* H_i in amorphous InGaZnO₄ with a low mass density of 5.53 g/cm³, number of atoms: 168, sample index: 2: HSE06 (relaxed in HSE06) + transition-state theory with r²SCAN prefactors (remark: a learned potential made the glass; the activation energy is too high, to judge by measurements) common logarithm of the defect's diffusion coefficient in cm² s⁻¹, charge state +1, 100 °C -18.3, common logarithm of the defect's diffusion coefficient in cm² s⁻¹, charge state +1, 200 °C -14.9
* interstitial H in non-crystalline In-Si oxide of metal ratio In:Si = 5:1, number of atoms: 155, sample index: 3: HSE06 (relaxed in HSE06) + transition-state theory with r²SCAN prefactors (remark: a learned potential made the glass; the activation energy is too high, to judge by measurements on In-Ga-Zn oxides) log10 of the defect diffusion coefficient in cm²/s at 400 °C, with the Fermi level at the CBM and trapping at charge -1 -12.0